Computed values

compound  symmetry  case  theory  remark  result
half-Heusler TiPtGe  -  point defect Ir_Ti, substitution level 1/8  HSE  doubtful: the run may have ended in a false, metastable or unconverged electronic or spin state  computed widest gap near the Fermi level 0.269 eV; computed gap between filled and empty levels 0.269 eV
titanium nitride (Ti₄N₃)  I4/mmm  point defect C_N (site 2 of 2), 16.7% C doping  r²SCAN  -  density of states within about 0.4 eV of the Fermi level 0.546 states/eV per atom